## Cs2BrCl (P4/mmm, tetragonal)
PET-OMat-S (machine-learned potential) results
ΔH_mix relative to CsCl (Pm-3m) and CsBr (Pm-3m): 6.793 meV per atom

## Cs4BrCl3 (Im-3m)
revPBE results
remark: doubtful: it includes the strain energy of another functional's geometry
ΔH_mix relative to CsCl (Pm-3m) and CsBr (Pm-3m): 5.728 meV per atom

## Cs4Br3Cl (Im-3m)
revPBE results
remark: doubtful: it includes the strain energy of another functional's geometry
ΔH_mix relative to CsCl (Pm-3m) and CsBr (Pm-3m): 4.803 meV per atom